DFT results

BaHg2Si2Se7 (Pc), +2% biaxial strain in the (001) plane
functional: HSE06@PBE
calculated bandgap energy: 1.9 eV